First-principles data

| Compound | System | Theory | Remark | Result |
|---|---|---|---|---|
| Si$_{27}$C$_{18}$O$_{45}$H$_{54}$ model of porous organosilicate glass (SiCOH) with two methyls for every three silicon atoms | reaction Si-CH3 + HCl → Si-Cl + CH4 of one molecule with one Si-CH3 bond, one representative site, d(Si–C) = 1.84 Å, attacked Si bound to 3 O + 1 C, leaving C to 3 H + 1 Si, ∠Si–C–X = 111°, 111°, 112° | transition-state theory on r²SCAN+rVV10 | not checked against measurements; the glass is a bond-switching model; no tunnelling or back reaction | log₁₀ A (pre-exponential factor A in s⁻¹, with zero-point correction, 900 °C) 12.3 |
| phosphosilicate glass with one P to eight Si (modelled as Si32P4O74) | reaction P-O + HF → P-F + H-O of one molecule with one P-O bond, at one 1.59 Å bond picked for a low product, with the attacked P bonded to 4 O, and the leaving O to 2 P at an angle of 132° to the bond | transition-state theory on r²SCAN+rVV10 | not checked against measurements; the glass is a bond-switching model; other bonds change too; the highest of 2 saddles; the H passes by way of another atom; rough, as the saddle's unstable mode wasn't resolved; a higher saddle may lie on the way; no tunnelling or back reaction | log₁₀ A (pre-exponential factor A in s⁻¹, with zero-point correction, 900 °C) 11.6 |
| organosilicate glass (SiCOH) with one methyl group to three Si (modelled as Si30C10O55H30) | reaction Si-CH3 + HCl → Si-Cl + CH4 of one molecule with one Si-CH3 bond, at one 1.84 Å bond picked for a low product, with the attacked Si bonded to 3 O and 1 C, and the leaving C to 3 H and 1 Si at angles of 111°, 111° and 111° to the bond | transition-state theory on r²SCAN+rVV10 | not checked against measurements; the glass is a bond-switching model; no tunnelling or back reaction | log₁₀ A (pre-exponential factor A in s⁻¹, with zero-point correction, 900 °C) 11.6 |
| fluorinated silicate glass (SiOF) containing 7 at.% F (Si$_{36}$F$_{8}$O$_{68}$ cell) | reaction Si-O + HCl → Si-Cl + H-O of one molecule with one Si-O bond, at a typical Si–O–Si linkage of 142°, breaking bond 1.62 Å, target Si bonded to 4 O, leaving O to 2 Si | transition-state theory on r²SCAN+rVV10 | not checked against measurements; the glass is a bond-switching model; the highest of 2 saddles; no tunnelling or back reaction | log₁₀ A (pre-exponential factor A in s⁻¹, with zero-point correction, 25 °C) 11.8; log₁₀ k (k in s⁻¹, from the reactant complex, 400 °C) -4.0; log₁₀ of the pseudo-first-order rate constant per bond in s⁻¹, in equilibrium with gas at 1 bar and 400 °C -6.7; log₁₀ A (pre-exponential factor A in s⁻¹, with zero-point correction, 400 °C) 11.3; log₁₀ k (k in s⁻¹, from the reactant complex, 900 °C) 2.4; log₁₀ of the pseudo-first-order rate constant per bond in s⁻¹, in equilibrium with gas at 1 bar and 900 °C -1.5 |